First-principles data

At the ωB97M-V/SMD//B3LYP-D4 with no outer waters level, aqueous-phase [Ru(C3H2O4)2(H2O)2]− (octahedral, doublet, ligand bound by 4 carboxyl O; ligand, in any protonation state: malonate) shows a Wiberg bond order, Ru–carboxyl O (minimum) of 0.43, a highest WBI among the bonds from Ru to the ligand's carboxyl O atoms of 0.47 and a Ru–OH₂ bond order (Wiberg) of 0.29.